Computed values

r²SCAN+rVV10 predicts that the etch step (*Ge)(*GeH)GeF2 + HF(g) + HF(g) → (*Ge)GeF3 + *GeH2 + HF(g) (HF breaking the Ge-Ge chain bond, with a second HF as the proton's relay; once the site has reacted with 1 HF) on Ge(110):H (1 H per top Ge) (1.36 nm² surface cell) has a Ge-F distance at the transition state (a bond that the reaction forms) of 2.00 Å, a F-H distance at the transition state (a bond that the reaction forms) of 1.17 Å, a Ge-H distance at the transition state (a bond that the reaction forms) of 1.76 Å, a F···H distance in the TS, shorter of the two bonds that break of 1.10 Å, a transition-state F-H bond length, longer of the two bonds broken of 1.22 Å and a TS bond distance of the Ge–Ge bond cleaved in the reaction of 3.03 Å.